First-principles data

| compound | space group | case | method | result |
|---|---|---|---|---|
| InAlP2 | P-4m2 | Ag on Al's site | hybrid DFT (HSE06) | d_NN(Ag–P) at q = 0 2.44 Å; distance of the Ag atom from the lattice site, charge 0 0.12 Å; d_NN(Ag–P) at q = -1 2.48 Å; distance of the Ag atom from the lattice site, charge -1 0.03 Å; d_NN(Ag–P) at q = -2 2.49 Å; distance of the Ag atom from the lattice site, charge -2 0.01 Å |
| GaAl3P4 | P-43m | Ag on Ga's site, an ordered alloy | DFT (r2SCAN) | d_NN(Ag–P) at q = -1 2.47 Å; distance of the Ag atom from the lattice site, charge -1 0.01 Å; d_NN(Ag–P) at q = -2 2.47 Å; distance of the Ag atom from the lattice site, charge -2 0.01 Å |